Computed values

We ran HSE06 on r²SCAN geometries on an O atom (bonded to 2 In and 1 Ga at 1.83 to 2.11 Å) (the higher in coupling of 2 such) in amorphous indium gallium oxide with an atomic In:Ga ratio of 3:1 (defect-free, melt-quenched sample 2) (remark: such values missed their lab check; a learned potential made the glass) and found that its ¹⁷O C_Q is 6.02 MHz.

When an In atom (neighbours O at 2.06, 2.07, 2.12, 2.19 and 2.19 Å; nearest metal Ga at 2.90 Å; 4.53 Å from the defect) at an O vacancy (charge +1; the missing O was bonded to 2 In and 1 Ga; nearest metals Ga at 1.7 Å, In at 2.0 Å, In at 2.3 Å, Ga at 3.3 Å and Zn at 3.8 Å) in low-density amorphous InGaZnO4 (4.75 g/cm³) is calculated with r2SCAN meta-GGA (remark: not checked against measurements; a learned potential made the glass; this method's Ga and In couplings were 30 to 70% too small in two measured radicals; the isotropic part lacks core polarization; this form is never the stable one in HSE06), the isotropic hyperfine parameter a for In-115 is 60.7 MHz, the smallest-magnitude principal value of the ¹¹⁵In hyperfine tensor is 59.1 MHz, the principal hyperfine parameter A_ii of ¹¹⁵In (second largest in magnitude) is 59.3 MHz and the largest-magnitude principal value of the ¹¹⁵In hyperfine tensor is 63.8 MHz.

We ran r2SCAN meta-GGA on the interface between two Si-terminated fluorite CoSi2(111) slabs with 8.2 interfacial F atoms per nm² (written bottom/top, close-packed rows ∥, the two leads aligned with each other) (remark: this method missed its lab check; an idealized interface; a lower structure may exist) and found that its smallest work of separation among the possible fracture planes is 0.88 J/m2.

When Nb on Si's site in α-quartz SiO2 (P3221) (net spin 0 μB at charge +1 and 1 μB at charge 0) is calculated with r2SCAN meta-GGA (remark: the carrier changes its orbital on the way; from an extrapolated curve; such barriers missed their lab check, and real ones can be far lower), the classical electron-capture energy barrier from the crossing of the configuration-coordinate curves, initial charge +1 is 0.23 eV.

We ran PBEsol at r²SCAN's lattice on an O-for-N substitution neighboring a P-for-Si substitution in β-silicon nitride (P6_3/m) (defect charge -2, C1 point symmetry) and found that its ⟨d(O–Si)⟩ over 2 Si neighbors of the defect O is 1.639 angstrom.

When CH3CH(CH2)CH3 transfer from adsorbed Al(CH3CH(CH2)CH3)(Cp) to the Al/Rh-terminated RhAl(110) surface leaving adsorbed Al(Cp) is calculated with r²SCAN+rVV10//rev-vdW-DF2 (remark: the same calculation in rev-vdW-DF2 missed its lab check), the activation energy from the adsorbed reactant is 1.17 eV.

We ran HSE06 on r²SCAN geometries on an O atom (bonded to 2 In and 1 Ga; 3.40 Å from the defect) at an O vacancy holding two H (charge 0; as two H on metals; the missing O was bonded to 1 In and 3 Ga; nearest metals Ga at 2.1 Å, Ga at 2.1 Å, In at 2.3 Å, Ga at 2.8 Å and In at 3.5 Å) in amorphous indium gallium oxide with an atomic In:Ga ratio of 1:5 (remark: such values missed their lab check; a learned potential made the glass) and found that its ¹⁷O C_Q is 5.76 MHz.

We ran rev-vdW-DF2 on CH3NHCHCH2(ads) on Ni(111) and found that its ΔZPE_ads is 0.04 eV, its net Bader charge of the adsorbate is -0.02 e, its work function change upon adsorption at one adsorbate per 0.85 nm² is -1.41 eV and its highest adsorbate normal-mode frequency (harmonic approximation) is 3315 1/cm.

When an isolated Al⁰–Sr⁰ atom pair (for the lowest-energy unrestricted determinant found) is calculated with scalar-relativistic LDA (remark: unlike r2SCAN's), the N↑ − N↓ at 0.35 Å separation is 1, the N↑ − N↓ at 0.8 Å separation is 1 and the N↑ − N↓ at 2.8 Å separation is 1.

When gaseous TiF2 (name: titanium difluoride) is calculated with ωB97M-V//ωB97X-D3(BJ), the VIE is 8.05 eV.

We ran B2GP-PLYP-D3(BJ)//ωB97X-D3(BJ) on the gas-phase dissociative ionization e⁻ + W(CO)4(OH2) → W(CO)4 + H2O⁺ + 2 e⁻ (remark: not checked against measurements) and found that its thermodynamic threshold energy at 0 K is 13.69 eV.

When Ti diffusion along the (10-11)[1-210] symmetric tilt grain boundary in hcp Ru is calculated with DFT (PBEsol) (remark: the same calculation in r2SCAN missed its lab check), the vacancy-mediated migration barrier of substitutional Ti on Ru sites along [1-210], as an Ti–vacancy pair is 1.85 eV and the vacancy-mediated migration barrier of substitutional Ti on Ru sites along [10-1-2], as an Ti–vacancy pair is 2.58 eV.

We ran r2SCAN meta-GGA on diffusion of the Ti self-interstitial along the coincidence interface of C54 TiSi2(001) with bcc Ta(110) (matched at 6:15 surface cells, rotated by 10.7°, Ta strained by 1.6% and 0.2%, with a the shortest axis and c the longest) (remark: this method missed its lab check; an idealized interface; a path might leave an antisite behind) and found that its lowest-direction migration energy relative to bulk is 1.61 eV and its migration barrier in the easiest direction minus the bulk's, plus the segregation energy is -1.54 eV.

When hydrolytic Si–N scission by liquid H2O in a Si(NH2)2F-NHSiH3 cluster representing silicon nitride (extra explicit H2O: 4, medium: pure water, mechanism: associative) is calculated with r²SCAN-D4/SMD//B3LYP-D4 (remark: this method missed its lab check), the ΔG of adduct intermediate IM4 with respect to the separate reactants at 25 °C is 14.7 kJ/mol, the relative Gibbs energy of intermediate 5 (adduct, 25 °C, separated reactants = 0) is -1.6 kJ/mol, the Gibbs energy ΔG of transition state 6 (silicon–nitrogen bond cleavage) at 25 °C referenced to the reactants at infinite separation is 9.3 kJ/mol and the G(product complex) − G(separated reactants) at 25 °C is -73.6 kJ/mol.

When subsurface interstitial F under the Si-terminated C54-TiSi2(111) surface (axes a < b < c, 1.5 F atoms/nm², most stable site up to 2.15 Å deep) is calculated with BEEF-vdW on rescaled rev-vdW-DF2 geometries (remark: the same calculation in rev-vdW-DF2 missed its lab check on pure metals; the clean surface is partly reconstructed), the ΔE_abs(F) vs. HF(g) − ½ H2(g) (< 0 exothermic) is 2.13 eV and the E − E(F on surface) is 3.31 eV.

We ran RPBE//r²SCAN+rVV10 on the reaction Cu* + 2 Cl* + CH4(g) → Cu vacancy + CuCl(CH3)(g) + HCl(g) at a top Cu atom (originally bonded to 4 Cl) on CuCl2(001) (simulation cell with a 1.67 nm² cross-section parallel to the surface) (remark: r2SCAN+rVV10 missed its lab check on which materials etch; a lower magnetic state may exist; its electronic state is in doubt) and found that its ΔE_rxn per atom removed (overall reaction) is 2.68 eV.

We ran HSE06-D3(BJ)//r²SCAN+rVV10 on the reaction GaCl3* → Ga vacancy + GaCl3(g) at a top Ga atom (originally bonded to 5 F) on 5-coordinated surface site of GaF3 (01-12) (simulation cell with a 2.01 nm² cross-section parallel to the surface) (remark: not checked against measurements; a state may be metastable) and found that its energy cost of releasing the etch product from the surface into the gas phase is 2.34 eV.

When SiF(ads) on Mo(321) is calculated with rev-vdW-DF2, the net Bader charge of the adsorbate is -0.42 e, the work function change upon adsorption at one adsorbate per 1.11 nm² is 0.32 eV and the highest adsorbate normal-mode frequency (harmonic approximation) is 791 1/cm.

We ran RPBE//r²SCAN+rVV10 on the reaction Mg(C5H5)2(g) + H* → MgC5H5* + C5H6(g) (exchange with a surface group; the molecule's C atom bonds to the surface group's H atom, and the rest of the molecule stays on the surface) at a surface P atom on H-capped In0.5Ga0.5P(001)-2×2 (one hydrogen bonded to each dimer, in-plane cell area 1.28 nm²) (remark: not checked against measurements; one random arrangement of the alloy) and found that its activation energy from the adsorbed state is 0.61 eV, its relative energy of the transition state (zero = separated reactants) is 1.23 eV, its E_b,rev referenced to the adsorbed products is 0.13 eV and its energetic span δE, max(E_j − E_i) with state j after state i, desorption included is 1.23 eV.

When cubic boron arsenide (BAs) (F-43m) ([110] tensile deformation with full transverse and shear relaxation) is calculated with DFT (PBEsol), the σ_true (tension, ε = 1%) is 2.97 GPa, the σ_true (tension, ε = 2.5%) is 7.11 GPa, the σ_true (tension, ε = 5%) is 13.2 GPa, the σ_true (tension, ε = 7.5%) is 18.3 GPa, the σ_true (tension, ε = 10%) is 22.5 GPa and the σ_true (tension, ε = 12.5%) is 25.8 GPa.

We ran ωB97M-V//ωB97X-D3(BJ) on gaseous PCl2(SH) (name: dichloro(sulfanyl)phosphine) and found that its ΔE_relax (cation, neutral geometry → cation geometry) is -0.58 eV.

We ran RPBE//rev-vdW-DF2 on the reaction Ru(acac)2(CO)2* → Ru(acac)(CO)2* + acac* on Al-terminated RuAl(100) (acac: acetylacetonate) and found that its activation energy from the adsorbed reactant is 0.28 eV and its transition-state energy referenced to the vapor-phase reactant is -1.26 eV.

We ran HISS + transition-state theory with r²SCAN prefactors on hydrogen interstitial defect in a-Ga-Zn-O, Ga/Zn = 5/1 (number of atoms: 174, sample index: 8) (remark: a learned potential made the glass; the activation energy is too high, to judge by measurements) and found that its lg(D / cm² s⁻¹) at 100 °C, Fermi level at E_C, with trapping at charge -1 is -24.1, its lg(D / cm² s⁻¹) at 200 °C, Fermi level at E_C, with trapping at charge -1 is -19.2, its lg(D / cm² s⁻¹) at 300 °C, Fermi level at E_C, with trapping at charge -1 is -16.1 and its lg(D / cm² s⁻¹) at 400 °C, Fermi level at E_C, with trapping at charge -1 is -13.8.

We ran ωB97M-V//ωB97X-D3(BJ) on the gas-phase dissociation SiEt(OMe)2⁻ → Si(OMe)2 + C2H5⁻ (remark: not checked against measurements) and found that its ΔE_diss(0 K) is 2.89 eV.

We ran DD-r²SCAN on a substitutional In impurity neighboring H at an interstitial site in diamond cubic silicon (ground-state structure at each charge state q) and found that its V_rel (q = 0) is 18.7 Å3, its minimum dE_f/dε over defect orientations for biaxial tensile strain in the (001) plane, charge state 0 is -152 meV/%, its largest (most positive or least negative) strain derivative of the formation energy among defect orientations, (001) biaxial tension, q = 0 is -133 meV/%, its minimum ∂E_form/∂ε over orientations, uniaxial tension along [110] with lateral relaxation, charge state 0 is -79 meV/% and its strain derivative of the defect formation energy for uniaxial stress along [110] (tensile strain positive), charge state 0, maximum over defect orientations is -57 meV/%.

We ran rev-vdW-DF2 on H transfer from adsorbed cyclo[C(CH3)(SiH2)CHCHCHCH] to the Si-terminated PtSi(011) surface (indexed with b < a < c) to form adsorbed cyclo[C(CH3)(SiH)CHCHCHCH] (remark: not checked against measurements) and found that its reaction energy with each species adsorbed separately is -0.19 eV.

We ran scalar-relativistic Hartree-Fock on an isolated Sb⁰–Au⁰ atom pair (lowest state identified, atoms colliding head-on, vs. initial relative kinetic energy) (remark: not checked against measurements) and found that its r_min at 1000 eV is 0.769 angstrom and its r_min at 3000 eV is 0.565 angstrom.

When the reaction Ti(NH3)(Cp)* → Ti(Cp)* + NH3* on N/Ti-terminated TiN(100) is calculated with RPBE//rev-vdW-DF2 (remark: this method puts whole depositions too far uphill), the reaction energy with each species adsorbed separately is -0.22 eV.

We ran r²SCAN+rVV10 on the reaction HF(g) → F(surface) + 1/2 H2(g) on F adsorbed on clean Cu(110), coverage 8.4 nm⁻² (simulation cell with a 0.72 nm² cross-section parallel to the surface) (remark: this method missed its lab check) and found that its average reaction energy from zero to this coverage is -0.45 eV.

We ran CCSD(T)//ωB97X-D3(BJ) on the gas-phase dissociative electron attachment e⁻ + ScCl2(OEt) → ScCl(OEt)⁻ + Cl (remark: not checked against measurements; spin-contaminated) and found that its thermodynamic threshold energy at 0 K is 4.21 eV.

When H_i near the Si3N4/Al0.25Ga0.75N interface, both polar faces of Al0.25Ga0.75N (1.4 Å into the amorphous Si3N4 from interface 1, the metal face, (0001), of Al0.25Ga0.75N against Si3N4, bonded to 1 N at charge +1, bonded to 1 Si at charge -1, Fermi level at the VBM of Al0.25Ga0.75N, against H2 molecules) is calculated with r2SCAN meta-GGA (remark: one site in one model; not checked against measurements), the E_f (q = +1) is -2.21 eV.

We ran r²SCAN+rVV10 on originally adsorbate-free NiSi(010) (space group setting Pnma, shortest cell edge b) after an uptake of 21.3 H atoms/nm² (simulation cell with a 1.13 nm² cross-section parallel to the surface) (remark: a rebuilt layer, which a real surface needn't reach; the starting surface has a lower form) and found that its initial-state mean Bader charge of the surface silicon atoms that go on to bond 1 added H is 0.29 e, its average Bader charge on surface Si atoms with 1 added H, after surface modification is 1.30 e, its average length of intact back bonds to Ni and Si before modification, for surface Si that bonds to 1 added H is 2.372 angstrom and its mean bond length of the unbroken Si–Ni and Si–Si backbonds after surface modification (surface Si bound to 1 of the added H atoms) is 2.331 angstrom.